- CeLiGe (P-62m, No. 189): r2SCAN E$_{form}$ -0.73 eV/atom
- Y$_{3}$Te$_{4}$ (I-43d, No. 220), spin-unpolarized: r2SCAN crystallographic density D$_{x}$ 6.31 g cm⁻³, cohesive energy per atom 4.59 eV/atom, density of states at the Fermi energy 0.727 per eV per atom
- tungsten(IV) oxide (Pbcn, No. 60): r2SCAN net magnetization 0.00 Bohr magnetons per atom
- Ca$_{3}$IrC$_{3}$N$_{3}$ (P6$_{3}$/m, No. 176), temperature: 300: r2SCAN four-phonon contribution to the total scattering rate of heat-carrying phonons at 300 K (BTE, r2SCAN) 17 %, phonon mean free path at 50% cumulative lattice thermal conductivity at 300 K (BTE, r2SCAN) 21.4 nm